Computed values

Q: What does DFT (r2SCAN) give for Ba7Al4Ge9 (#42) (remark: metallic, and in good metals electrons carry most of the heat)?
A: The K/μ is 1.40, the vl is 4.04 km s⁻¹, the vt is 2.44 km s⁻¹, the average sound velocity is 2.70 km s⁻¹, the T_Debye is 261 K and the minimum phonon thermal conductivity is 0.52 W/(m·K).